Simulation summary

## Zr7TaHg8 (I4/mmm), middle pair
PET-OMat-S (machine-learned potential) results
pair interaction energy E$_{int}$ (negative values indicate attraction): -0.045 eV

## C5 Pt1 Ti7 (Cm), two solute atoms far from each other
GFN1-xTB (tight binding) results
remark: doubtful: it includes the strain energy of another functional's geometry
pair interaction energy E$_{int}$ (negative values indicate attraction): 1.656 eV

## Au4 Pb1 Ti11 (Cc), intermediate defect pair
DFT (PBEsol) results
remark: doubtful
pair interaction energy E$_{int}$ (negative values indicate attraction): 0.025 eV

## Ir6Cu6Al11Ga (P1), middle pair
r2SCAN+D3(BJ)-ATM results
remark: doubtful: the cells may differ in a second way, such as a distortion that only some of them made, so their differences needn't come from the stated change
pair interaction energy E$_{int}$ (negative values indicate attraction): -0.173 eV

## Al16 As5 P10 Si1 (P1), intermediate defect pair
DFT-LDA results
remark: doubtful: it includes the strain energy of another functional's geometry
pair interaction energy E$_{int}$ (negative values indicate attraction): -0.117 eV

## B8 Mn7 V1 (C2), near configuration
PET-OMat-S (machine-learned potential) results
pair interaction energy E$_{int}$ (negative values indicate attraction): -0.074 eV

## K9Ba9Sb8Te (P1), middle pair
optB88-vdW results
remark: doubtful: it includes the strain energy of another functional's geometry
pair interaction energy E$_{int}$ (negative values indicate attraction): 0.227 eV

## LiW15 (R-3m), far pair
r2SCAN meta-GGA results
remark: doubtful
pair interaction energy E$_{int}$ (negative values indicate attraction): 0.117 eV

## B3 Ga10 Mg2 N3 P12 (Cm), two solute atoms far from each other
r2SCAN meta-GGA results
remark: doubtful: the cells may differ in a second way, such as a distortion that only some of them made, so their differences needn't come from the stated change
pair interaction energy E$_{int}$ (negative values indicate attraction): 1.846 eV

## Al7 As8 Cd2 Ge1 S2 (R3m), intermediate defect pair
DFT-LDA results
remark: doubtful: it includes the strain energy of another functional's geometry
pair interaction energy E$_{int}$ (negative values indicate attraction): 0.015 eV

## Mo4 Ti7 V1 Zr4 (I4/mmm), intermediate defect pair
HSE06 hybrid DFT results
remark: doubtful: it includes the strain energy of another functional's geometry
pair interaction energy E$_{int}$ (negative values indicate attraction): 0.028 eV

## Al11 O18 Rh1 (P$\bar{1}$), two solute atoms far from each other
r2SCAN+rVV10 results
pair interaction energy E$_{int}$ (negative values indicate attraction): -0.059 eV